1. monoclinic TlBiO2 (space group P2/c): r2SCAN+rVV10 density 9.27 g/cm³, energy above competing phases 25 meV/atom, cohesive energy 3.73 eV/atom
2. monoclinic Cs2Zn2O3 (space group C2/m): r2SCAN formation energy -1.48 eV/atom
3. Rh3In7 (space group Im-3m): r2SCAN formation energy -0.37 eV/atom
4. BiMn2O6 (space group C2/m): r2SCAN+U (remark: the magnetic order is undecided) largest atomic moment 2.57 μB, magnetisation 0.64 T, size of the spin polarisation at Fermi level 17 %, lead of parallel spins over the best other order 0.0 meV per magnetic atom
5. cubic TiVRe2 (space group Fm-3m): r2SCAN+rVV10 magnetic moment 0.00 μB/atom
6. orthorhombic BaErCuS3 (space group Cmcm): PET-OMat corrected by r2SCAN, by classical dynamics (remark: an upper limit) log tracer diffusion coefficient of Cu (or its upper limit) at 600 K in the perfect crystal -8.19 log₁₀ of cm²/s
7. Ca8H (space group Fm-3m): r2SCAN formation energy -0.07 eV/atom
8. cubic SnSbAsTe (space group F-43m): a learned potential, which relaxed it where DFT didn't volume, as a learned potential alone relaxes it 27.30 Å³ per atom, formation energy, as a learned potential alone relaxes it -0.088 eV per atom, energy above rivals, as a learned potential alone relaxes it 73 meV per atom
9. rhombohedral CaMgSn2O6 (space group R3): r2SCAN density 5.50 g/cm³, energy above competing phases 47 meV/atom, cohesive energy 5.10 eV/atom
10. Nb3Ru (space group Pm-3n): r2SCAN density 9.28 g/cm³, energy above competing phases 9 meV/atom, cohesive energy 6.64 eV/atom, states at Fermi level 0.75 per eV per atom
11. tetragonal dinickel boride (Ni2B) (space group I4/mcm), (101) facet, no spin: r2SCAN+rVV10 surface energy 2.87 J/m2
12. Si(111) terminated with 1/3 ML each of CN, Cl and I at +1% strain: VASP (PBE) grafting energy -0.389 eV per site, ionisation potential 6.29 eV, electron affinity 5.78 eV
13. NiBe (space group Pm-3m), (210) surface, no spin: PBE surface energy 2.52 J/m2
14. ZnSi7AsP (space group R3m): r2SCAN magnetic moment 0.00 μB/atom
15. tetragonal CuZnS2 (space group I-42d), (102) facet: r2SCAN surface energy 0.53 J/m2
16. tetragonal Ac2O2Te (space group I4/mmm), Sr_Ac defect: the study of a defect (r2SCAN, against HSE06's band edges, with one trapped carrier's self-interaction removed) defect's formation energy in mid-gap, under the growth that favours it -0.61 eV